First-principles data

Compound & System & Theory & Remark & Ligand uptake energy (negative = exothermic) [eV] \\
\hline
GaN(0001) with Cl at three quarters of a monolayer relative to the top Ga layer & reaction Ga* + Cl* + HBr(g) → GaBr* + HCl(g) at a top Ga atom (originally bonded to 3 N and 2 Cl), 1.05 nm² cell & ωB97M-V//r2SCAN+rVV10 & not checked against measurements; the polar slab has an unscreened field & -0.20 \\